trigonal Ge2Te3 (space group P-31m, #162), sheet, 2-layer-thick film; r2SCAN+rVV10; mean distance to the nearest neighbour: 2.612 Å; height between the outermost atoms: 10.88 Å; mean spacing of the layers: 7.094 Å
MoPt5, (010) film, approximately 12 Å thick, with Au on the outermost Pt sites; DFT (PBEsol); mean distance to the nearest neighbour: 2.713 Å; height between the outermost atoms: 9.971 Å; distance from a replaced site to the nearest atom of the rest of the film: 2.828 Å
tetragonal Cd3SeTe4Zn2(100) slab (space group I-4m2, #119), d_slab = 6.6 Å; HSE06 hybrid DFT; mean distance to the nearest neighbour: 2.660 Å; distance between the film's outermost nuclei: 4.987 Å; shortest distance between two atoms: 2.431 Å
La2CoAg (space group P21/m), (110) surface, 10.3 Å film; r2SCAN meta-GGA; mean distance to the nearest neighbour: 2.551 Å; distance between the film's outermost nuclei: 9.651 Å; shortest distance between two atoms: 2.267 Å
ZrMoN2 (space group P31m), (10-10) surface, 10.6 Å film; r2SCAN meta-GGA; mean distance to the nearest neighbour: 2.032 Å; distance between the film's outermost nuclei: 9.258 Å; shortest distance between two atoms: 1.817 Å
ZrPtGe (space group P63mc), (11-20) surface, 4.3 Å film; r2SCAN meta-GGA; mean distance to the nearest neighbour: 2.628 Å; distance between the film's outermost nuclei: 2.766 Å; shortest distance between two atoms: 2.593 Å
monoclinic BiS2Sb3Te4 (space group Pm, #6), sheet, 1L nanosheet; HSE06+D3; mean distance to the nearest neighbour: 2.777 Å; height between the outermost atoms: 7.419 Å; lattice constant a: 4.146 Å; lattice constant b: 7.356 Å
tetragonal GeLaTa(100) slab (space group P4/nmm, #129), d_slab = 10.1 Å; r2SCAN meta-GGA; mean distance to the nearest neighbour: 2.819 Å; distance between the film's outermost nuclei: 8.525 Å; shortest distance between two atoms: 2.633 Å
Ni3Cu (space group P4/mmm), (110) surface, 3.5 Å film; r2SCAN meta-GGA; mean distance to the nearest neighbour: 2.369 Å; distance between the film's outermost nuclei: 1.773 Å; shortest distance between two atoms: 2.338 Å
rhombohedral Pt2RhSc4Zn(10-10) slab (space group R-3m, #166), d_slab = 6.6 Å; r2SCAN meta-GGA; mean distance to the nearest neighbour: 2.669 Å; distance between the film's outermost nuclei: 5.514 Å; shortest distance between two atoms: 2.548 Å
rock-salt zirconium nitride(001) slab, d_slab = 6.8 Å; r2SCAN meta-GGA; mean distance to the nearest neighbour: 2.230 Å; distance between the film's outermost nuclei: 4.743 Å; shortest distance between two atoms: 2.160 Å
rhombohedral GaIn2Sr4(10-11) slab (space group R-3m, #166), d_slab = 14.3 Å; r2SCAN meta-GGA; mean distance to the nearest neighbour: 3.361 Å; distance between the film's outermost nuclei: 12.92 Å; shortest distance between two atoms: 3.236 Å
hexagonal CePPd(11-20) slab (space group P63/mmc, #194), d_slab = 4.1 Å; DFT (PBEsol); mean distance to the nearest neighbour: 2.559 Å; distance between the film's outermost nuclei: 2.155 Å; shortest distance between two atoms: 2.399 Å
Ta3V2C5 (space group C2/m), (100) surface, 13.3 Å film; r2SCAN meta-GGA; mean distance to the nearest neighbour: 2.051 Å; distance between the film's outermost nuclei: 12.08 Å; shortest distance between two atoms: 1.907 Å
hexagonal LiPSr(11-20) slab (space group P-6m2, #187), d_slab = 10.6 Å; r2SCAN meta-GGA; mean distance to the nearest neighbour: 2.607 Å; distance between the film's outermost nuclei: 8.544 Å; shortest distance between two atoms: 2.318 Å
monoclinic S2Zr5(001) slab (space group C2/c, #15), d_slab = 6.4 Å; r2SCAN meta-GGA; mean distance to the nearest neighbour: 2.608 Å; distance between the film's outermost nuclei: 5.322 Å; shortest distance between two atoms: 2.576 Å
triclinic Re2STe3 (space group P-1, #2), sheet, 1L nanosheet; HSE06+D3; mean distance to the nearest neighbour: 2.493 Å; height between the outermost atoms: 3.655 Å; lattice constant a: 6.830 Å; lattice constant b: 7.015 Å
monoclinic Fe4Pd3Pt2(100) slab (space group C2/m, #12), d_slab = 4.0 Å; r2SCAN meta-GGA; mean distance to the nearest neighbour: 2.506 Å; distance between the film's outermost nuclei: 2.655 Å; shortest distance between two atoms: 2.425 Å
InAl3As3Sb (space group P3m1), (11-20) surface, 10.4 Å film; HSE06 hybrid DFT; mean distance to the nearest neighbour: 2.489 Å; distance between the film's outermost nuclei: 9.194 Å; shortest distance between two atoms: 2.391 Å
BeZnSe2 (space group Pmc21), (010) surface, 13.2 Å film; HSE06 hybrid DFT; mean distance to the nearest neighbour: 2.288 Å; distance between the film's outermost nuclei: 11.24 Å; shortest distance between two atoms: 2.252 Å
Rb2ZrBr6, (111) film, about 12 Å thick (on the ordered crystal's own axes), with Tl for the outermost Rb; DFT (PBEsol); mean distance to the nearest neighbour: 2.799 Å; height between the outermost atoms: 9.167 Å; distance from a replaced site to the nearest atom of the rest of the film: 3.193 Å
monoclinic Se3TeZr2 (space group Cm, #8), sheet, 1L nanosheet; HSE06+D3; mean distance to the nearest neighbour: 2.715 Å; height between the outermost atoms: 3.391 Å; lattice constant a: 3.834 Å; lattice constant b: 6.632 Å
tetragonal C2CuU(100) slab (space group P4/nmm, #129), d_slab = 3.5 Å; DFT (PBEsol); mean distance to the nearest neighbour: 1.778 Å; distance between the film's outermost nuclei: 1.730 Å; shortest distance between two atoms: 1.433 Å
rhombohedral Pt3Rh(11-20) slab (space group R-3m, #166), d_slab = 6.9 Å; r2SCAN meta-GGA; mean distance to the nearest neighbour: 2.616 Å; distance between the film's outermost nuclei: 5.274 Å; shortest distance between two atoms: 2.572 Å
In8Zn, (100) film, thickness ≈ 10 Å, indexed as {110} in the underlying cubic cell, Hg substituted for the outermost In; DFT (PBEsol); mean distance to the nearest neighbour: 3.072 Å; height between the outermost atoms: 7.778 Å; distance from a replaced site to the nearest atom of the rest of the film: 3.067 Å
TiCo2Al2 (space group I4mm), (100) surface, 11.2 Å film; r2SCAN meta-GGA; mean distance to the nearest neighbour: 2.454 Å; distance between the film's outermost nuclei: 10.14 Å; shortest distance between two atoms: 2.383 Å
rhombohedral Al4Ir3(0001) slab (space group R-3m, #166), d_slab = 13.5 Å; r2SCAN meta-GGA; mean distance to the nearest neighbour: 2.508 Å; distance between the film's outermost nuclei: 11.71 Å; shortest distance between two atoms: 2.481 Å
rhombohedral Cr3Ge2V3(10-10) slab (space group R32, #155), d_slab = 9.4 Å; DFT (PBEsol); mean distance to the nearest neighbour: 2.302 Å; distance between the film's outermost nuclei: 8.128 Å; shortest distance between two atoms: 2.088 Å
BaCo2F6 (space group P-31m), (11-20) surface, 8.0 Å film; HSE06 hybrid DFT; mean distance to the nearest neighbour: 2.055 Å; distance between the film's outermost nuclei: 7.165 Å; shortest distance between two atoms: 1.921 Å
SrCa3Ge2 (space group Pmc21), (110) surface, 8.5 Å film; HSE06 hybrid DFT; mean distance to the nearest neighbour: 3.020 Å; distance between the film's outermost nuclei: 7.493 Å; shortest distance between two atoms: 2.951 Å
NbRu5Si4 (space group P4/mmm), (110) surface, 4.1 Å film; r2SCAN meta-GGA; mean distance to the nearest neighbour: 2.483 Å; distance between the film's outermost nuclei: 2.430 Å; shortest distance between two atoms: 2.448 Å
monoclinic AuLiS2(100) slab (space group C2/m, #12), d_slab = 13.4 Å; HSE06 hybrid DFT; mean distance to the nearest neighbour: 2.390 Å; distance between the film's outermost nuclei: 11.85 Å